Task: estimate the rev-vdW-DF2 result for the band of the twist of NH2 bonded to Hf and Si (mixed with the wag of NH2 bonded to Hf and Si; rock of CH3 bonded to N; one mode per cell) at the reacting site after the step N-H* + Hf(NMe2)4 → N-Hf(NMe2)3* + HNMe2 on (101̄0) surface of β-Si₃N₄ bearing 4.5 NH₂ and 4.5 NH per square nanometer (A_cell = 1.3 nm²) (remark: such values missed their lab check in r2SCAN+rVV10; the product may have lower forms).
Answer: harmonic frequency 1063 1/cm

Task: estimate the DFT-PBEsol result for the band of the antisymmetric deformation of CH3 bonded to Al (4 modes per cell) at the reacting site before the step O-H* + O-AlMe2* → (O)2AlMe* + CH4 (earlier: AlMe3 monomer binds at O-H and loses Me as CH4) on a-InGaZnO₄ with 6.9 surface OH sites per nm² (A_cell = 1.2 nm²) (remark: such values missed their lab check in r2SCAN+rVV10; one small patch, and a learned potential made the glass).
Answer: harmonic freq. (intensity-weighted avg.) 1389 1/cm

Q: What does DFT-PBEsol give for the band of the Ga-C stretch of CH3 bonded to Ga (one mode per cell) at the reacting site after the step GaMe3 → GaMe2* + Me* on clean Mo(110) surface (A_cell = 1.1 nm²) (remark: such values missed their lab check in r2SCAN+rVV10; the product may have lower forms)?
A: The harmonic frequency is 543 1/cm.

Q: What does rev-vdW-DF2 give for the band of the bend of CH bonded to two C and Ru (mixed with the C-C stretch of CH bonded to two C and Ru; the 4th highest in wavenumber of 6 such; 2 modes per cell) at the reacting site after the step RuCp2 → Ru(C5H5)* + C5H5* on bare Ir(111) (1.0 nm² cell) (remark: such values missed their lab check in r2SCAN+rVV10; the product may have lower forms)?
A: The harmonic freq. (intensity-weighted avg.) is 992 1/cm.

Q: What does DFT-r2SCAN give for P substituting for Te complexed with P substituting for Te (PTe–PTe) in sphalerite-type cadmium telluride (charge +2, C1 symmetry, local vibrational mode: the 7th highest of 7 found about its light atoms) (remark: may lie within the host's longitudinal optical band)?
A: The harmonic vibrational frequency is 164 1/cm.

Q: What does rev-vdW-DF2 give for the band of the Si-O stretch of OH bonded to Si (2 modes per cell) at the reacting site after the step O-H* + Si(nPr)(OMe)3 → O-Si(nPr)(OMe)2* + MeOH on a-SiO₂ with 4.1 surface OH sites per nm² (A_cell = 1.5 nm²) (remark: such values missed their lab check in r2SCAN+rVV10; one small patch, and a learned potential made the glass; the product may have lower forms; less sure, as it couples to atoms that were held)?
A: The harmonic freq. (intensity-weighted avg.) is 932 1/cm.

Task: estimate the r2SCAN+rVV10 result for the band of the symmetric Hf-O stretch of O bonded to two Hf (one mode per cell) at the reacting site after the step HfCl3* → HfCl2* + Cl* (earlier: HfCl4 dissociates at its bond to Cl) on adsorbate-free monoclinic HfO₂(1̄11) (A_cell = 1.3 nm²) (remark: such values missed their lab check in r2SCAN+rVV10; the product may have lower forms).
Answer: harmonic frequency 498 1/cm

Task: estimate the r2SCAN+rVV10 result for the band of the bend of CH bonded to two C and Rh (mixed with the C-C stretch of CH bonded to two C and Rh; the 3rd highest in wavenumber of 6 such; 2 modes per cell) at the reacting site after the step RuCp2 → Ru(C5H5)* + C5H5* on bare Rh(111) (1.0 nm² cell) (remark: such values missed their lab check in r2SCAN+rVV10; the product may have lower forms).
Answer: harmonic freq. (intensity-weighted avg.) 1050 1/cm and harmonic frequency with H replaced by D 745 1/cm

Task: estimate the DFT-HSE06 result for F on S's site next to O on S's site in 2H-MoS2 (P63/mmc) (2H polytype, at the measured lattice, charge -1, Cs symmetry, local vibrational mode: the highest of 4).
Answer: harmonic vibrational frequency 535 1/cm

Q: What does DFT-r2SCAN give for Al on Ge's site next to interstitial O in diamond-cubic Ge (Fd-3m) (at the measured lattice, charge -1, Cs symmetry, local vibrational mode: the highest of 4, shared by the defect's Al and O)?
A: The harmonic vibrational frequency is 953 1/cm, the harmonic vibrational frequency (64-site supercell, single k-point) is 955 1/cm and the ω_harm (¹⁶O→¹⁸O at defect O) is 909 1/cm.

Task: estimate the PBEsol at r2SCAN's lattice result for a H interstitial defect complexed with Zn substituting for Ga (Hᵢ–Zn_Ga) in zincblende gallium arsenide (F4̄3m) (charge 0, C3v symmetry, local vibrational mode: the highest of 2, mainly a stretch of As-H) (remark: rough, as the stretch pulls hard on its neighbours).
Answer: harmonic vibrational frequency (64-site supercell, single k-point) 2085 1/cm

Q: What does RPBE at r2SCAN's lattice give for a Li interstitial defect complexed with substitutional Pt (Liᵢ–Pt_Si) in diamond cubic silicon (Fd3̄m) (charge 0, Cs but nearly C3v symmetry, local vibrational mode: the only one) (remark: the ground state's spin is unsure; may depend on the cell's size and k-points)?
A: The harmonic vibrational frequency is 522 1/cm.

Q: What does r2SCAN+rVV10 give for a gain peak (mostly the antisymmetric C-H stretch of CH3 bonded to C; the higher in wavenumber of 2 such) in the infrared difference spectrum (after less before, reacting groups only, field normal to the surface, 20 cm-1 line width) of the step Ru(dmbd)(CO)3 → Ru(dmbd)(CO)2* + CO* (dmbd = 2,3-dimethylbutadiene) on clean W(110) surface (A_cell = 1.1 nm²) (remark: such values missed their lab check in r2SCAN+rVV10; the product may have lower forms)?
A: The harmonic frequency is 3070 1/cm.

Task: estimate the HSE06 at r2SCAN's lattice result for a native N interstitial complexed with Sn substituting for Ga (Nᵢ–Sn_Ga) in wurtzite gallium nitride (P6₃mc) (charge 0, C1 but nearly Cs symmetry, local vibrational mode: the 2nd highest of 4).
Answer: harmonic vibrational frequency 792 1/cm

Q: What does DFT-r2SCAN give for Sr substituting for La complexed with N substituting for O (SrLa–NO) in rhombohedral lanthanum aluminate (R3̄c) (charge +2, C1 symmetry, local vibrational mode: the 2nd highest of 3 found about its light atoms, mainly a stretch of O-N) (remark: its lab check passed, but had no case like this)?
A: The harmonic vibrational frequency is 897 1/cm, the harmonic wavenumber after ¹⁴N → ¹⁵N isotopic substitution at the defect N atom is 892 1/cm and the harmonic vibrational wavenumber after ¹⁶O → ¹⁸O isotopic substitution of one O atom near the defect is 869 1/cm.

Task: estimate the DFT-PBEsol result for the band of the rock of CH3 bonded to In (the lower in wavenumber of 2 such; 3 modes per cell) at the reacting site after the step InMe3 → InMe2* + Me* on clean Ru(0001) surface (A_cell = 1.0 nm²) (remark: such values missed their lab check in r2SCAN+rVV10; the product may have lower forms).
Answer: harmonic freq. (intensity-weighted avg.) 638 1/cm

Q: What does rev-vdW-DF2 give for the band of the bend of OH bonded to two Al (mixed with the bend of OH bonded to two Al and Ti; the 2nd highest in wavenumber of 3 such; one mode per cell) at the reacting site after the step O-SiMe3* + TiCl4 → O-TiCl3* + SiMe3Cl (earlier: SiMe3(NMe2) binds at O-H and loses NMe2 as HNMe2) on hydroxylated α-Al2O3(0001), with 15.3 bridging OH per nm² (1.4 nm² cell) (remark: such values missed their lab check in r2SCAN+rVV10; the product may have lower forms; less sure, as it couples to atoms that were held)?
A: The harmonic frequency is 839 1/cm.

Q: What does RPBE at r2SCAN's lattice give for S substituting for O complexed with N substituting for O (SO–NO) in wurtzite zinc oxide (charge -1, C1 symmetry, local vibrational mode: the highest of 4) (remark: its lab check passed, but had no case like this)?
A: The harmonic vibrational frequency is 664 1/cm.

Task: estimate the rev-vdW-DF2 result for the band of the scissor of SH2 bonded to Zn (3 modes per cell) at the reacting site before the step S-H* + HfCl4 → S-HfCl3* + HCl on zinc-blende ZnS(110) with 1 ML of H₂S (one per surface Zn), one-third dissociated into SH and H (A_cell = 1.2 nm²).
Answer: harmonic freq. (intensity-weighted avg.) 1126 1/cm

Task: estimate the RPBE at r2SCAN's lattice result for C on O's site next to Si on Zr's site in monoclinic ZrO2 (P21/c) (charge +3, at a 3-fold site of O, C1 symmetry, local vibrational mode: the highest of 3, mainly a stretch of O-C) (remark: its lab check passed, but had no case like this).
Answer: harmonic vibrational frequency 1241 1/cm

Q: What does PBEsol at r2SCAN's lattice give for Li on Ga's site next to Si on Ga's site in beta-Ga2O3 (C2/m) (charge -1, at a 4-fold site of Ga and a 6-fold site of Ga, C1 symmetry, local vibrational mode: the 2nd highest of 4, mainly a stretch of O-Si) (remark: its lab check passed, but had no case like this)?
A: The harmonic vibrational frequency is 848 1/cm.

Task: estimate the r2SCAN+rVV10 result for the band of the Si-H stretch of SiH bonded to three Ge (one mode per cell) at the reacting site before the step H* + H* → H2(g) (at neighbouring atoms of two dimers in one row (Si-H and Si-H)) on otherwise clean Si0.25Ge0.75(001)-2×1 (A_cell = 2.5 nm²).
Answer: harmonic frequency 2140 1/cm, anharmonicity-corrected wavenumber (Morse model) 2058 1/cm and harmonic frequency with H replaced by D 1539 1/cm

Task: estimate the DFT-r2SCAN result for F substituting for C complexed with a C-on-Si antisite defect (FC–CSi) in 4H-silicon carbide (P6₃mc) (4H polytype, charge +2, Cs symmetry, local vibrational mode: the 3rd highest of 3, mostly of atoms other than the defect's C and F, in a phonon gap) (remark: its lab check passed, but had no case like this).
Answer: harmonic vibrational frequency 686 1/cm

Q: What does DFT-r2SCAN give for P substituting for Si complexed with N substituting for O (PSi–NO) in zircon (ZrSiO₄) (charge 0, Cs symmetry, local vibrational mode: the highest of 2, mainly a stretch of P-N) (remark: its lab check passed, but had no case like this)?
A: The harmonic vibrational frequency is 1182 1/cm and the harmonic wavenumber after ¹⁴N → ¹⁵N isotopic substitution at the defect N atom is 1157 1/cm.

Task: estimate the PBEsol at r2SCAN's lattice result for Si substituting for Y complexed with Ge substituting for Y (SiY–GeY) in cubic yttrium oxide (Ia3̄) (charge +2, C1 symmetry, local vibrational mode: the 3rd highest of 4 found about its light atoms) (remark: its lab check passed, but had no case like this).
Answer: harmonic vibrational frequency 730 1/cm